DFT results

According to transition-state theory on HSE06-D3(BJ)//r²SCAN+rVV10 with a ωB97M-V cluster correction, the reaction O-P(NMe2)2* + H2O → O-P(NMe2)(OH)* + HNMe2 (co-reactant's ligand exchange; following O-H* + P(NMe2)3 → O-P(NMe2)2* + HNMe2; the grafted P is bonded to one O of the surface) on α-cristobalite SiO2(101) at a hydroxyl coverage of 4.9 nm⁻² (one OH per silanol Si) (1.63 nm² supercell) (remark: r2SCAN+rVV10 missed its lab check on barriers; a higher saddle may lie on the way; a lower path may exist) has a log10 of the pseudo-first-order rate constant (s⁻¹) for reaction of a free site with the gas at 1 Torr and 100 °C of -12.1, a log10 of the pseudo-first-order rate constant (s⁻¹) for reaction of a free site with the gas at 1 Torr and 200 °C of -8.8, a log10 of the pseudo-first-order rate constant (s⁻¹) for reaction of a free site with the gas at 1 Torr and 300 °C of -6.7, a log10 of the pseudo-first-order rate constant (s⁻¹) for reaction of a free site with the gas at 1 Torr and 400 °C of -5.2, a log_10 k(100 °C) for barrier crossing by the adsorbed reactant (k in s⁻¹) of -10.8 and a log_10 k(200 °C) for barrier crossing by the adsorbed reactant (k in s⁻¹) of -5.6.
At the transition-state theory on HSE06-D3(BJ)//r²SCAN+rVV10 with a ωB97M-V cluster correction level, the etch step (*Ge)(*GeF)GeF2 + HCl(g) → (*Ge)GeClF2 + *GeHF (HCl breaking the Ge-Ge chain bond; once the site has reacted with 1 F2) on F/Ge(110) at a coverage of one F on every top-layer Ge atom (1.36 nm² surface cell) (remark: r2SCAN+rVV10 missed its lab check on barriers) shows a log₁₀[r(1 Torr, 25 °C)/s⁻¹] for reaction from the gas phase (r per free site) of -19.1, a log₁₀[r(1 Torr, 250 °C)/s⁻¹] for reaction from the gas phase (r per free site) of -9.4, a log₁₀[r(1 Torr, 600 °C)/s⁻¹] for reaction from the gas phase (r per free site) of -4.2, a log10 of the forward rate constant (s⁻¹) at 25 °C, starting from the adsorbed reactant of -15.1, a log10 of the forward rate constant (s⁻¹) at 250 °C, starting from the adsorbed reactant of -3.1 and a log10 of the forward rate constant (s⁻¹) at 600 °C, starting from the adsorbed reactant of 3.2.
At the transition-state theory on HSE06-D3(BJ)//r²SCAN+rVV10 level, the reaction OH* + H2S → SH* + H2O (surface group's replacement) on hydroxylated β-Ga2O3(010), with 5.8 terminal OH and 5.8 bridging OH per nm² (1.37 nm² cell) (remark: not checked against measurements; the barrier may be largely the molecule's release from another site) shows a log10 of the gas-surface reaction rate in s⁻¹ per free site at a reactant gas pressure of 1 Torr and 100 °C of 4.7, a log10 of the gas-surface reaction rate in s⁻¹ per free site at a reactant gas pressure of 1 Torr and 200 °C of 4.1, a log10 of the gas-surface reaction rate in s⁻¹ per free site at a reactant gas pressure of 1 Torr and 300 °C of 3.8, a log10 of the gas-surface reaction rate in s⁻¹ per free site at a reactant gas pressure of 1 Torr and 400 °C of 3.5, a base-10 logarithm of the rate constant (s⁻¹) at 100 °C, with the adsorbed state as the initial state of 8.6 and a base-10 logarithm of the rate constant (s⁻¹) at 200 °C, with the adsorbed state as the initial state of 9.5.
According to transition-state theory on r²SCAN+rVV10, the reaction PH3(g) + CH3* → PH2* + CH4(g) (exchange with a surface group; the molecule's H atom bonds to the surface group's C atom, and the rest of the molecule stays on the surface) at a surface Ga atom at the trench's edge on otherwise clean GaAs(001)-β2(2×4) (a neighbouring As bears H, 2.55 nm² cell) (remark: not checked against measurements) has a log10 of the gas-surface reaction rate in s⁻¹ per free site at a reactant gas pressure of 1 Torr and 400 °C of -2.2, a log10 of the gas-surface reaction rate in s⁻¹ per free site at a reactant gas pressure of 1 Torr and 550 °C of -1.4, a log10 of the gas-surface reaction rate in s⁻¹ per free site at a reactant gas pressure of 1 Torr and 700 °C of -0.8, a base-10 logarithm of the rate constant (s⁻¹) at 400 °C, with the adsorbed state as the initial state of 2.8, a base-10 logarithm of the rate constant (s⁻¹) at 550 °C, with the adsorbed state as the initial state of 4.5 and a base-10 logarithm of the rate constant (s⁻¹) at 700 °C, with the adsorbed state as the initial state of 5.7.
At the transition-state theory on HSE06-D3(BJ)//r²SCAN+rVV10 level, the reaction O-H* + SiCl4 → O-SiCl3* + HCl (first ligand exchange) on α-Al2O3(0001), chlorinated, with terminal Cl and bridging OH coverages of 5.1 and 5.1 nm⁻² (1.37 nm² supercell) (remark: r2SCAN+rVV10 missed its lab check on barriers) shows a log10 of the pseudo-first-order rate constant (s⁻¹) for reaction of a free site with the gas at 1 Torr and 100 °C of -36.5, a log10 of the pseudo-first-order rate constant (s⁻¹) for reaction of a free site with the gas at 1 Torr and 200 °C of -28.7, a log10 of the pseudo-first-order rate constant (s⁻¹) for reaction of a free site with the gas at 1 Torr and 300 °C of -23.6, a log10 of the pseudo-first-order rate constant (s⁻¹) for reaction of a free site with the gas at 1 Torr and 400 °C of -20.0, a log_10 k(100 °C) for barrier crossing by the adsorbed reactant (k in s⁻¹) of -29.4 and a log_10 k(200 °C) for barrier crossing by the adsorbed reactant (k in s⁻¹) of -20.9.
At the transition-state theory on HSE06-D3(BJ)//r²SCAN+rVV10 with a ωB97M-V cluster correction level, the reaction SiH3Cl(g) → SiH2Cl* + H* (dissociative adsorption) at the two atoms of the upper terrace's last dimer (bare Si and bare Si) on otherwise H-covered Si(001)-(2×1) with SB steps (rebonded) (4.73 nm² surface cell) (remark: r2SCAN+rVV10 missed its lab check on barriers) shows a log10 of the gas-surface reaction rate in s⁻¹ per free site at a reactant gas pressure of 1 Torr and 400 °C of 1.6, a log10 of the gas-surface reaction rate in s⁻¹ per free site at a reactant gas pressure of 1 Torr and 600 °C of 1.7, a log10 of the gas-surface reaction rate in s⁻¹ per free site at a reactant gas pressure of 1 Torr and 800 °C of 1.8, a log10 of the gas-surface reaction rate in s⁻¹ per free site at a reactant gas pressure of 1 Torr and 1000 °C of 1.9, a base-10 logarithm of the rate constant (s⁻¹) at 400 °C, with the adsorbed state as the initial state of 8.6 and a base-10 logarithm of the rate constant (s⁻¹) at 600 °C, with the adsorbed state as the initial state of 9.1.
According to transition-state theory on HSE06-D3(BJ)//r²SCAN+rVV10, the reaction H2O(g) + CH3* → OH* + CH4(g) (exchange with a surface group; the molecule's H atom bonds to the surface group's C atom, and the rest of the molecule stays on the surface) at a surface Ga atom on GaN(0001) with H background coverage around the reaction site (θ(H) = 3/4, H adsorbed on a neighbouring Ga atom, in-plane cell area 1.05 nm²) (remark: not checked against measurements) has a log10 of the gas-surface reaction rate in s⁻¹ per free site at a reactant gas pressure of 1 Torr and 700 °C of 4.3, a log10 of the gas-surface reaction rate in s⁻¹ per free site at a reactant gas pressure of 1 Torr and 900 °C of 3.9, a log10 of the gas-surface reaction rate in s⁻¹ per free site at a reactant gas pressure of 1 Torr and 1100 °C of 3.7, a base-10 logarithm of the rate constant (s⁻¹) at 700 °C, with the adsorbed state as the initial state of 8.6, a base-10 logarithm of the rate constant (s⁻¹) at 900 °C, with the adsorbed state as the initial state of 9.3 and a base-10 logarithm of the rate constant (s⁻¹) at 1100 °C, with the adsorbed state as the initial state of 9.8.
According to transition-state theory on HSE06-D3(BJ)//r²SCAN+rVV10, the reaction AsH3(g) → AsH2* + H* (dissociative adsorption; AsH2 goes to the Al atom and H to the N atom) at two bonded surface atoms (bare Al and bare N) on bare AlN (11-20) surface (1.07 nm² supercell) (remark: r2SCAN+rVV10 missed its lab check on barriers; a higher saddle may lie on the way) has a log10 of the pseudo-first-order rate constant (s⁻¹) for reaction of a free site with the gas at 1 Torr and 1100 °C of 3.0, a log10 of the pseudo-first-order rate constant (s⁻¹) for reaction of a free site with the gas at 1 Torr and 1350 °C of 3.1, a log10 of the pseudo-first-order rate constant (s⁻¹) for reaction of a free site with the gas at 1 Torr and 1600 °C of 3.2, a log_10 k(1100 °C) for barrier crossing by the adsorbed reactant (k in s⁻¹) of 9.5, a log_10 k(1350 °C) for barrier crossing by the adsorbed reactant (k in s⁻¹) of 10.1 and a log_10 k(1600 °C) for barrier crossing by the adsorbed reactant (k in s⁻¹) of 10.5.
According to transition-state theory on rev-vdW-DF2//r²SCAN+rVV10, the reaction N-H* + SiMe2Cl2 → N-SiMe2Cl* + HCl (first ligand exchange) on β-Si3N4(0001) (NH2: 6.0/nm², NH: 6.0/nm²) (1.50 nm² supercell) (remark: r2SCAN+rVV10 missed its lab check on barriers) has a log10 of the pseudo-first-order rate constant (s⁻¹) for reaction of a free site with the gas at 1 Torr and 100 °C of -5.4, a log10 of the pseudo-first-order rate constant (s⁻¹) for reaction of a free site with the gas at 1 Torr and 200 °C of -4.4, a log10 of the pseudo-first-order rate constant (s⁻¹) for reaction of a free site with the gas at 1 Torr and 300 °C of -3.7, a log10 of the pseudo-first-order rate constant (s⁻¹) for reaction of a free site with the gas at 1 Torr and 400 °C of -3.2, a log_10 k(100 °C) for barrier crossing by the adsorbed reactant (k in s⁻¹) of 2.0 and a log_10 k(200 °C) for barrier crossing by the adsorbed reactant (k in s⁻¹) of 4.0.
According to transition-state theory on HSE06-D3(BJ)//r²SCAN+rVV10 with a ωB97M-V cluster correction, the etch step (*Ge)(*Si)(*SiCl)GeCl + Cl(g) → (*Ge)(*SiCl)GeCl2 + *Si• (Cl• breaking the Ge-Si back bond, from the Ge side) on Si0.5Ge0.5(100) (2×1) reconstruction with one Cl on each atom of the dimers (at a site where one Ge atom starts bonded to Cl at 2.16, Si at 2.41, Si at 2.47, Ge at 2.44 Å, 1.22 nm² cell) (remark: r2SCAN+rVV10 missed its lab check on barriers; one random arrangement of the alloy; other bonds change too; semilocal DFT tends to lower or remove radicals' barriers; the saddle may be that of another motion; without the halogen atom's spin-orbit coupling) has a log10 of the rate of passing over the activation barrier in s⁻¹ per available site, gas reactant at 1 Torr, 25 °C of 4.6, a log10 of the rate of passing over the activation barrier in s⁻¹ per available site, gas reactant at 1 Torr, 250 °C of 4.3 and a log10 of the rate of passing over the activation barrier in s⁻¹ per available site, gas reactant at 1 Torr, 600 °C of 4.1.
According to transition-state theory on HSE06-D3(BJ)//r²SCAN+rVV10, the etch step CH2F2(g) → CH2 (on 1 Si) + 2 F (each on 1 Si) (CH2F2 breaking its C-F bond) on bare 4H-SiC(11-20) surface (1.07 nm² surface cell) (remark: not checked against measurements; a lower path may exist; a spin crossing wasn't calculated; its electronic state is in doubt) has a log10 of the rate of passing over the activation barrier in s⁻¹ per available site, gas reactant at 1 Torr, 25 °C of 0.9, a log10 of the rate of passing over the activation barrier in s⁻¹ per available site, gas reactant at 1 Torr, 250 °C of 1.5, a log10 of the rate of passing over the activation barrier in s⁻¹ per available site, gas reactant at 1 Torr, 600 °C of 2.1, a base-10 logarithm of the forward rate constant in s⁻¹ at 25 °C, with the adsorbed state as the initial state of 3.0, a base-10 logarithm of the forward rate constant in s⁻¹ at 250 °C, with the adsorbed state as the initial state of 7.4 and a base-10 logarithm of the forward rate constant in s⁻¹ at 600 °C, with the adsorbed state as the initial state of 9.8.
According to transition-state theory on RPBE//r²SCAN+rVV10, the ligand transfer O* + CF4 → O-CF3* + F*, which hands F to a top In atom (originally bonded to 5 O) on In2O3 (bixbyite), (111) surface, no adsorbates (1.78 nm² surface cell) (remark: not checked against measurements; the ligand ends on another atom) has a log10 of the rate of passing over the activation barrier in s⁻¹ per available site, gas reactant at 1 Torr, 150 °C of -31.4, a log10 of the rate of passing over the activation barrier in s⁻¹ per available site, gas reactant at 1 Torr, 250 °C of -25.0 and a log10 of the rate of passing over the activation barrier in s⁻¹ per available site, gas reactant at 1 Torr, 350 °C of -20.5.